formula & symmetry & case & functional & DOS near E$_F$ (about ±0.4 eV) [states/eV per atom] \\
\hline
Ca4MgIn3 & R-3m & Sn substituting for Mg, 1 in 4 & r2SCAN+SOC & 0.451 \\